| crystal | space group | theory | bulk modulus [GPa] | measured |
|---|---|---|---|---|
| cubic Pt | Fm-3m, cubic | r2SCAN+D4 | 281 | bulk modulus 278.3 GPa (298 K, isothermal) |